Computed values

Mo3Ir5 in No. 38 / r2SCAN / mean Bader basin volume (Mo): 12.2 Å³ / mean Bader basin volume (Ir): 15.9 Å³
Ca2Pd3Ga4Si in No. 115 / r2SCAN / plasma frequency: 5.06 eV / rms Fermi velocity: 6.77 ×10⁵ m/s / resistivity times mean free path: 13.3 ×10⁻¹⁶ Ω m² / lowest plasma frequency: 2.91 eV / highest plasma frequency: 5.85 eV / resistivity times mean free path along best axis: 9.92 ×10⁻¹⁶ Ω m²
Pd5Au6In in No. 65 / r2SCAN / absorption of a small sphere in water (400 to 700 nm): 21 μm²/μm³ / absorption of a small sphere in water (700 to 1350 nm): 4.8 μm²/μm³
EuAgAs in No. 194 / r2SCAN / permittivity at 633 nm (ε1): 16 / permittivity at 633 nm (ε2): 6.3